Crystal  Space group  Theory  Remark  Result
ScMoN<sub>3</sub>  Cmcm, orthorhombic  DFT-PBEsol  -  hole mass (harmonic mean over directions) 0.527 m_e; shear modulus (Hill average) 67.96 GPa; Young's modulus (Hill average) 179.7 GPa; Poisson's ratio (Hill average) 0.322; longitudinal speed of sound in a polycrystal 7.104 km/s
Hg<sub>2</sub>SiTe<sub>4</sub>  I-42m, tetragonal  DFT (LDA)  -  hole mass (harmonic mean over directions) 0.175 m_e; shear modulus (Hill average) 13.64 GPa; Young's modulus (Hill average) 35.60 GPa; elastic constant C11 47.31 GPa; elastic constant C12 17.48 GPa
Mg<sub>2</sub>Zn<sub>2</sub>SeTe<sub>3</sub>  Cm, monoclinic  vdW-DF3-opt2  -  hole mass (harmonic mean over directions) 0.293 m_e
TlInH<sub>2</sub>S<sub>2</sub>  P-1, triclinic  SOGGA  -  hole mass (harmonic mean over directions) 1.670 m_e
TiSi<sub>3</sub>C<sub>4</sub>  P3m1, trigonal  GLLB-SC  -  hole mass (harmonic mean over directions) 0.816 m_e
SbTlF6  R-3  DFT-PBEsol  -  hole mass (harmonic mean over directions) 2.288 m_e; shear modulus (Hill average) 1.92 GPa; Young's modulus (Hill average) 4.09 GPa; elastic constant C11 3.86 GPa; elastic constant C12 -1.34 GPa; elastic constant C13 1.65 GPa
Sr2AuO2Cl  R-3m  TASK  doubtful  hole mass (harmonic mean over directions) 6.837 m_e
Ba<sub>2</sub>SbNbO<sub>6</sub>  C2/m, monoclinic  DFT-HSE06  doubtful  hole mass (harmonic mean over directions) 0.317 m_e
CsRbSe2  Pmc21  optB88-vdW  -  hole mass (harmonic mean over directions) 0.876 m_e
RbCdP  P6<sub>3</sub>/mmc, hexagonal  DFT-r2SCAN  -  hole mass (harmonic mean over directions) 0.130 m_e
KNaCs2Se2  P4mm  DFT-PBEsol  -  hole mass (harmonic mean over directions) 1.579 m_e; median energy of the optical transitions 4.648 eV
PtS<sub>2</sub>O<sub>8</sub>  C2/m, monoclinic  rVV10  -  hole mass (harmonic mean over directions) 3.939 m_e; shear modulus (Hill average) 10.24 GPa; Young's modulus (Hill average) 26.57 GPa; Poisson's ratio (Hill average) 0.297
MgZn<sub>2</sub>CdTe<sub>2</sub>Se<sub>2</sub>  Pm, monoclinic  DFT-PBEsol  -  hole mass (harmonic mean over directions) 0.206 m_e; shear modulus (Hill average) 18.50 GPa; Young's modulus (Hill average) 49.24 GPa; highest zone-centre vibration of the computed cell 265.9 cm⁻¹; Poisson's ratio (Hill average) 0.331; longitudinal speed of sound in a polycrystal 3.780 km/s
KCaClBr2  Cmcm  DFT-r2SCAN  -  hole mass (harmonic mean over directions) 1.400 m_e
Ca<sub>2</sub>AuAs  R3m, rhombohedral  DFT-r2SCAN  doubtful  hole mass (harmonic mean over directions) 0.977 m_e
Li<sub>2</sub>LaAlTe<sub>4</sub>  P2/m, monoclinic  r2SCAN+D3(BJ)  -  hole mass (harmonic mean over directions) 0.458 m_e
AgSnBr<sub>3</sub>  P1, triclinic  TASK  -  hole mass (harmonic mean over directions) 0.953 m_e
Ga<sub>6</sub>NP<sub>4</sub>As  R3, rhombohedral  r2SCAN+D3(BJ)+SOC  -  hole mass (harmonic mean over directions) 0.336 m_e
Ba2AsTaO6  Fm-3m  DFT-r2SCAN  -  hole mass (harmonic mean over directions) 0.324 m_e
Mo2S3Te  Pm  rVV10  -  hole mass (harmonic mean over directions) 1.000 m_e; shear modulus (Hill average) 30.01 GPa; Young's modulus (Hill average) 75.08 GPa; Poisson's ratio (Hill average) 0.251
CuCdAlS<sub>3</sub>  Cm, monoclinic  optB88-vdW  doubtful  hole mass (harmonic mean over directions) 0.506 m_e
In<sub>4</sub>AlGaP<sub>2</sub>Sb<sub>4</sub>  P1, triclinic  DFT-r2SCAN  -  hole mass (harmonic mean over directions) 0.090 m_e; highest zone-centre vibration of the computed cell 407.1 cm⁻¹; energy of mixing from In2AlPSb2 and In2GaPSb2 in the Cm structure 0.337 meV/atom
ordered Cs<sub>0.5</sub>Na<sub>0.5</sub>Cl  P4/nmm, tetragonal  DFT (LDA)  doubtful  hole mass (harmonic mean over directions) 1.532 m_e
Sn2GeSTe2  P3m1  DFT (LDA)  -  hole mass (harmonic mean over directions) 0.274 m_e